{"formula": "Si(100)-(2×1), with one H on each dimer atom, carrying the product of Mo(CO)6 → Mo(CO)5* + CO", "case": "H2 adsorbed, surface cell area 1.18 nm²", "xc": "transition-state theory on r2SCAN+rVV10", "remark": "not checked against measurements", "lg(A/s⁻¹) for desorption of the undissociated molecule, T = 250 °C": 12.0, "base-10 logarithm of the rate constant for desorption of the intact molecule in s⁻¹ at 150 °C": 12.4, "base-10 logarithm of the rate constant for desorption of the intact molecule in s⁻¹ at 250 °C": 12.3, "base-10 logarithm of the rate constant for desorption of the intact molecule in s⁻¹ at 350 °C": 12.3, "base-10 logarithm of the rate constant for desorption of the intact molecule in s⁻¹ at 450 °C": 12.2}